RPBE gives S diffusion along the coincidence interface of Ir(111) with bcc Ta(110) (near-coincidence match 6:5, rotated through 19.5°, Ta layer strained in plane by 0.8% and -1.3%) (remark: the same calculation in r2SCAN missed its lab check; an idealized interface; metastable, as the host can rebuild around the defect; may depend on the cell's width; the defect probably lies lower away from the interface) an activation energy in the easiest direction minus the bulk value of -2.11 eV and a Qgb,min − Q_bulk + E_seg of -3.49 eV.
PBEsol gives GB diffusion of Ru in the Σ5 (210)[001] symmetric tilt GB of fcc Rh (remark: the same calculation in r2SCAN missed its lab check; not relaxed in its magnetic state) an activation energy in the easiest direction minus the bulk value of -2.15 eV and a Qgb,min − Q_bulk + E_seg of -2.20 eV.
r2SCAN gives Cl diffusion along the coincidence interface between Cu (111) and the O-terminated (0001) face of α-quartz SiO2 (4:1 coincidence cell, rotation angle 0°, SiO2 strained by 2.8% and 2.8%) (remark: this method missed its lab check; an idealized interface; may depend on the cell's width) an activation energy in the easiest direction minus the bulk value of 0.30 eV and a Qgb,min − Q_bulk + E_seg of -2.08 eV.
PBEsol gives Cl diffusing along the Σ7 (321) grain boundary with symmetric tilt about [-111] in face-centred cubic Cu (remark: the same calculation in r2SCAN missed its lab check; may depend on the cell's width) an activation energy in the easiest direction minus the bulk value of -0.53 eV and a Qgb,min − Q_bulk + E_seg of -1.46 eV.
HSE06 gives Si self-diffusion along the Σ7 (321)[-111] symmetric tilt grain boundary in diamond-cubic Si (charge 0) (remark: not checked against measurements; not relaxed in its magnetic state) an activation energy in the easiest direction minus the bulk value of -1.35 eV.